Formula & Case & Method & Remark & ε(-1/-2) − E$_{VBM}$ (monoclinic HfO$_2$) [eV] \\
\hline
oxygen at an interstitial site near the junction of monoclinic-phase HfO$_2$(001) and amorphous SiO$_2$ & host a-SiO$_2$, depth from interface 1: 5.5 Å, bonded neighbors: 1 O at q = +2, 2 Si at q = -2 & r²SCAN & one site in one model; a metastable level in HSE06; includes a wider rearrangement of the stack; not converged with the cell's size; its depth differs with its charge; the same calculation in HSE06 missed its lab check & 0.11 \\